First-principles data

According to DFT (PBEsol), tetragonal ordered Sn0.25Ge0.5Si0.25S2 (P-4) has a directionally averaged long-wavelength refractive index of 2.447 and a signed birefringence (n_ε − n_ω) of 0.080. According to DFT (PBEsol), tetragonal ordered NaGa0.5Al0.5O2 (I-4) has a directionally averaged long-wavelength refractive index of 1.701 and a signed birefringence (n_ε − n_ω) of 0.028. At the DFT (PBEsol) level, rhombohedral BaCaPCl (R3m) shows a directionally averaged long-wavelength refractive index of 2.429. At the DFT (PBEsol) level, tetragonal ordered AlP0.8Sb0.2 (I-4) shows a directionally averaged long-wavelength refractive index of 3.051. At the DFT (PBEsol) level, Mg4NbBiN6 (Cm) (remark: doubtful: two programs disagree under PBEsol) shows a directionally averaged long-wavelength refractive index of 2.522. According to DFT (PBEsol), rhombohedral ordered ZnGa0.5Al1.5O4 (R-3m) has a directionally averaged long-wavelength refractive index of 1.915 and a signed birefringence (n_ε − n_ω) of 0.030. According to r2SCAN meta-GGA, Pb2HfZrO6 (P1) has a directionally averaged long-wavelength refractive index of 2.335. At the DFT (PBEsol) level, tetragonal MgGa2Te4 (I-4) shows a directionally averaged long-wavelength refractive index of 3.047.